{"compound": "LaAu₅S₄", "space_group": "P1̄, #2", "method": "PET-MAD-S 1.6 (machine-learned potential)", "modulus of rigidity (Hill average) [GPa]": 10.57, "VRH-averaged elastic modulus E [GPa]": 28.32, "Poisson's ratio (Voigt–Reuss–Hill average)": 0.339, "aggregate compressional wave velocity V_P [km s⁻¹]": 2.226, "transverse sound velocity v_t of the polycrystalline aggregate [km s⁻¹]": 1.098, "Debye temperature (elastic) [K]": 127.8}
{"compound": "Nb₂TiScSi₂", "space_group": "Ima2, #46", "method": "SevenNet-0 (machine-learned potential)", "remark": "doubtful: it relaxed to a cell whose proportions differ from the given one's by over 8%", "modulus of rigidity (Hill average) [GPa]": 31.64, "VRH-averaged elastic modulus E [GPa]": 88.22, "Poisson's ratio (Voigt–Reuss–Hill average)": 0.394, "aggregate compressional wave velocity V_P [km s⁻¹]": 5.855, "transverse sound velocity v_t of the polycrystalline aggregate [km s⁻¹]": 2.448, "Debye temperature (elastic) [K]": 317.2}
{"compound": "Sn₄Cu₃Au", "space_group": "C2/m, #12", "method": "PET-MAD-S 1.6 (machine-learned potential)", "modulus of rigidity (Hill average) [GPa]": 27.84, "VRH-averaged elastic modulus E [GPa]": 75.20, "Poisson's ratio (Voigt–Reuss–Hill average)": 0.351, "aggregate compressional wave velocity V_P [km s⁻¹]": 3.655, "transverse sound velocity v_t of the polycrystalline aggregate [km s⁻¹]": 1.753, "Debye temperature (elastic) [K]": 217.1}
{"compound": "Ni₂Zr₂GeSb", "space_group": "I4̄2d, #122", "method": "MACE-MPA-0 (machine-learned potential)", "modulus of rigidity (Hill average) [GPa]": 80.09, "VRH-averaged elastic modulus E [GPa]": 204.8, "c11 [GPa]": 261.5, "c12 [GPa]": 102.1, "c13 [GPa]": 100.6, "c33 [GPa]": 257.9}
{"compound": "Ni₅Ti", "space_group": "F4̄3m, #216", "method": "EAM (force field)", "modulus of rigidity (Hill average) [GPa]": 60.95, "VRH-averaged elastic modulus E [GPa]": 158.8, "c11 [GPa]": 203.6, "c12 [GPa]": 98.92, "c44 [GPa]": 67.49, "Poisson's ratio (Voigt–Reuss–Hill average)": 0.302}
{"compound": "AlCo₃W₂", "space_group": "P4/mmm, #123", "method": "PET-OMat-S (machine-learned potential)", "modulus of rigidity (Hill average) [GPa]": 125.1, "VRH-averaged elastic modulus E [GPa]": 318.6, "c11 [GPa]": 434.6, "c12 [GPa]": 122.7, "c13 [GPa]": 164.9, "c33 [GPa]": 344.4}
{"compound": "carbon disulphide (CS₂)", "space_group": "P4₂/mnm, #136", "method": "r2SCAN+D3(BJ)", "modulus of rigidity (Hill average) [GPa]": 2.05, "VRH-averaged elastic modulus E [GPa]": 5.46, "c11 [GPa]": 5.99, "c12 [GPa]": 4.85, "c13 [GPa]": 4.81}
{"compound": "ScB4As5", "space_group": "I-4", "method": "PET-MAD-S 1.6+D3(BJ) (machine-learned potential)", "modulus of rigidity (Hill average) [GPa]": 32.76, "VRH-averaged elastic modulus E [GPa]": 88.89, "c11 [GPa]": 119.4, "c12 [GPa]": 89.48, "c13 [GPa]": 85.79, "c33 [GPa]": 185.0}
{"compound": "Rb2TaSBr5", "space_group": "I4mm", "method": "PET-OMAD-S (machine-learned potential)", "modulus of rigidity (Hill average) [GPa]": 6.65, "VRH-averaged elastic modulus E [GPa]": 17.10, "c11 [GPa]": 27.72, "c12 [GPa]": 5.84, "c13 [GPa]": 9.17, "c33 [GPa]": 17.58}
{"compound": "Al₃CuPt₃", "space_group": "R3m, #160", "method": "SevenNet-0 (machine-learned potential)", "modulus of rigidity (Hill average) [GPa]": 37.52, "VRH-averaged elastic modulus E [GPa]": 105.0, "c11 [GPa]": 231.7, "c12 [GPa]": 154.3, "c13 [GPa]": 134.4, "c33 [GPa]": 263.1}
{"compound": "Zn₃HgSSe₃", "space_group": "Cm, #8", "method": "PET-OMat-S (machine-learned potential)", "modulus of rigidity (Hill average) [GPa]": 24.15, "VRH-averaged elastic modulus E [GPa]": 63.06, "Poisson's ratio (Voigt–Reuss–Hill average)": 0.305, "aggregate compressional wave velocity V_P [km s⁻¹]": 3.896, "transverse sound velocity v_t of the polycrystalline aggregate [km s⁻¹]": 2.062, "Debye temperature (elastic) [K]": 236.8}
{"compound": "PdPtFe6", "space_group": "P-6m2", "method": "MACE-MPA-0 (machine-learned potential)", "modulus of rigidity (Hill average) [GPa]": 33.82, "VRH-averaged elastic modulus E [GPa]": 94.00, "c11 [GPa]": 184.5, "c12 [GPa]": 136.2, "c13 [GPa]": 96.63, "c33 [GPa]": 254.4}